Computed values

| crystal | space group | method | result |
|---|---|---|---|
| hexagonal Zr5Au3 | P63/mcm | r²SCAN | plasma frequency 2.42 eV; rms Fermi velocity 2.35 ×10⁵ m/s; resistivity times mean free path 24.1 ×10⁻¹⁶ Ω m²; lowest plasma frequency 1.48 eV; highest plasma frequency 3.63 eV; resistivity times mean free path along best axis 12.7 ×10⁻¹⁶ Ω m² |
| Tb2Rh3Si5 | C2/c | r²SCAN | plasma frequency 2.16 eV; rms Fermi velocity 2.68 ×10⁵ m/s; resistivity times mean free path 33.4 ×10⁻¹⁶ Ω m²; lowest plasma frequency 2.06 eV; highest plasma frequency 2.32 eV; resistivity times mean free path along best axis 28.0 ×10⁻¹⁶ Ω m² |
| cubic CoInSn | F-43m | r²SCAN | plasma frequency 3.83 eV; rms Fermi velocity 3.96 ×10⁵ m/s; resistivity times mean free path 14.3 ×10⁻¹⁶ Ω m² |
| Co2NiGa2 | Cmcm | r²SCAN | plasma frequency 5.28 eV; rms Fermi velocity 5.09 ×10⁵ m/s; resistivity times mean free path 10.4 ×10⁻¹⁶ Ω m²; lowest plasma frequency 4.79 eV; highest plasma frequency 5.67 eV; resistivity times mean free path along best axis 8.63 ×10⁻¹⁶ Ω m² |